First-principles data

CaGe$_{2}$PtSi in I4mm, under biaxial strain of -1.2% in the (110) plane
functional: PET-OMat-S (machine-learned potential)
remark: without LO-TO splitting
highest optical phonon frequency at Γ: 387 cm-1

WPd2Ag in P4/mmm, +1.5% biaxial strain in the (001) plane, other dimensions held
functional: EAM (force field)
remark: without LO-TO splitting
highest optical phonon frequency at Γ: 179 cm-1